DFT results

r2SCAN predicts that Si-site Zn in 3C-SiC (F-43m) (ground-state structure at each charge state q) (remark: not checked against measurements) has a relaxation volume (charge 0) of 4.7 Å³, a slope of the formation energy with tensile biaxial strain in the (001) plane (charge 0) of -91 meV/%, a slope of the formation energy with tensile strain under uniaxial stress along [110] (charge 0, minimum over orientations) of -59 meV/% and a slope of the formation energy with tensile strain under uniaxial stress along [110] (charge 0, maximum over orientations) of -37 meV/%.
LDA gives Ti-substituted Pca2₁ Hf0.5Zr0.5O2, 6.25% of cation sites (stress-free, single Hf15Zr15Ti2O64 special quasirandom structure, collective polarization reversal through the nonpolar tetragonal intermediate) (remark: not checked against measurements) a switching barrier of 54.3 meV per formula unit, an energy of the reversed state relative to the start, with the dopants left in place of 2.2 meV per formula unit and a spontaneous polarization (half the charge switched along c) of 57.2 μC/cm².
RPBE//r2SCAN+rVV10 predicts that the etch reaction AlF3(s) + C2H6(g) → AlF2(C2H5)(g) + HF(g) of bulk crystalline AlF3 (R-3c) (remark: only r2SCAN+rVV10 has a lab check's verdict) has an overall reaction energy per atom removed of 3.56 eV.
rev-vdW-DF2 predicts that Mo(cyclo-CCHCHCHCHCH)(C6H6)(ads) on Mo(321) has a net Bader charge on the adsorbate of -1.72 e, a work function change on adsorption (one adsorbate per 1.67 nm²) of -0.60 eV and a highest harmonic wavenumber of the adsorbate of 3105 cm-1.
LAK on r2SCAN geometries gives a Ga atom (bonded to 4 O; 3.77 Å from the defect) at an O vacancy holding one H (charge -1; as H on metal; the missing O was bonded to 1 In, 1 Ga and 1 Zn; nearest metals Zn at 1.6 Å, Ga at 2.1 Å, In at 2.7 Å, In at 3.6 Å and In at 3.7 Å) in amorphous InGaZnO4 with a low mass density of 5.24 g cm⁻³ (remark: such values missed their lab check; a learned potential made the glass; metals trap two of the electrons, and in HSE06 such forms are almost never as stable as charge +1; includes a lasting rearrangement of the glass) a quadrupole coupling C_Q of ⁷¹Ga of -14.8 MHz.
rev-vdW-DF2//r2SCAN+rVV10 predicts that the reaction [C5H7O2]* + Ru(tmm)(CO)3 → [C5H7O2]Ru(tmm)(CO)2* + CO (Ru(tmm)(CO)3 = tricarbonyl(trimethylenemethane)ruthenium) at a full inhibitor layer of acetylacetone (enol) (bound by Hacac → C5H7O2* + ½ H2; 2.5 per nm²) on bare Ru(0001) (1.57 nm² cell) (remark: not checked against measurements) has a transition-state energy (relative to the separated reactants) of 1.18 eV, an activation barrier (from the adsorbed state) of 1.66 eV, a reaction energy (from the separated reactants to the adsorbed products) of 0.96 eV and a reaction energy (from the separated reactants to the separated products) of 1.15 eV.
r2SCAN gives fluorine substituting for oxygen in amorphous gallium zinc oxide with Ga:Zn = 1:2 (charge -1, as a fluoride ion, with two electrons trapped near it, with F bonded to Ga at 1.87 Å, Zn at 2.07 Å) (remark: a learned potential made the glass; in a larger cell the conduction band may take its electrons) a highest harmonic wavenumber of the defect's atoms, with the host held of 452 cm-1 and a Bader charge of that F of -0.80 e.
ωB97M-V//ωB97X-D3(BJ) gives the gas-phase reaction e + SiF2(NH2) → SiF(NH2) + F⁺ + 2e (remark: not checked against measurements) a thermochemical threshold energy at 0 K of 21.78 eV.
LAK on r2SCAN geometries predicts that an O atom (bonded to 2 In, 1 Ga and 1 Zn; 3.37 Å from the defect) at an O vacancy holding two H (charge +2; as one H on metal and a hydroxyl; the missing O was bonded to 2 In and 2 Zn; nearest metals Zn at 1.8 Å, In at 2.1 Å, In at 2.4 Å, Zn at 3.0 Å and Ga at 3.4 Å) in a-In–Ga–Zn–O with cation ratio In:Ga:Zn = 1:1:2 (remark: such values missed their lab check; a learned potential made the glass; the sign means little, as η is near 1) has a quadrupole coupling C_Q of ¹⁷O of -1.93 MHz.
r2SCAN-D4/SMD//B3LYP-D4 predicts that the aqueous cleavage of the Si-As bond of SiH2(OH)-AsH2 (a cluster model of arsenic-doped silicon) by OH⁻ (3 further explicit waters, etchant at 1 mol/L, associative path) (remark: this method missed its lab check) has a Gibbs energy barrier at 25 °C (largest rise from the reactants or any minimum reached first) of 53.5 kJ/mol and a log10 of the Eyring rate per bond in s⁻¹ (25 °C, 1 mol/L of etchant) of 3.4.
r2SCAN+rVV10 gives an Hf(0001) substrate with a pseudomorphic Ir coating (θ = 1 ML) (remark: the slab's magnetism may be an artefact) a work function of 4.36 eV, a shortest distance from the first layer to substrate Hf of 2.58 Å, a magnitude of the top layer's Hirshfeld spin moment per atom of 0.10 μB and a top layer's d-band centre relative to the Fermi level of -1.64 eV.
rev-vdW-DF2//r2SCAN+rVV10 gives the reaction Cl* + H* → HCl(g) (recombinative desorption) at the two atoms of one dimer (Ge-Cl and Ge-H) on otherwise H-covered Ge/Si(001)-(2×1) with 1 ML Ge (lateral cell area of 2.36 nm²) (remark: r2SCAN+rVV10 missed its lab check on barriers; no saddle was found) an activation barrier of 1.87 eV.
PBEsol + defect scattering theory predicts that Si-site Mg in CoSi (P2_13) (remark: not checked against measurements; only the initial slope, as a whole at.% may add far less; may not be converged with the cell's size) has a residual resistivity in the dilute limit of 233 μΩ cm per at.%.
ωB97X-D3(BJ) predicts that gaseous Bi(NMe2)⁻ (doublet, anion of: (dimethylamido)bismuth) has a Hirshfeld charge on the Bi atom of -0.54 e, a Hirshfeld charge on the dimethylamido ligand of -0.46 e, a Hirshfeld spin population on the Bi atom of 0.89 and a Hirshfeld spin population on the dimethylamido ligand of 0.12.
transition-state theory on r2SCAN-D4//PBE0-D3(BJ) predicts that the gas-phase reaction SiMe2(NMe2)2 + H2O → SiMe2(NMe2)(OH) + HNMe2 (remark: not checked against measurements; the barrier from the reactants' complex may be much higher) has a log10 of the rate per molecule in s⁻¹ under 100 Pa of the co-reactant (200 °C) of -6.8, a log10 of the rate per molecule in s⁻¹ under 100 Pa of the co-reactant (300 °C) of -5.2 and a log10 of the rate per molecule in s⁻¹ under 100 Pa of the co-reactant (400 °C) of -4.1.
r2SCAN+rVV10 predicts that layered hexagonal AlN co-doped with 16.7 cat% Li and 16.7 cat% V, held flat (fully relaxed, single Al32Li8V8N48 SQS) (remark: not checked against measurements; an electronic state is unsure) has a lattice constant a of 3.312 Å and a lattice constant c of 4.141 Å.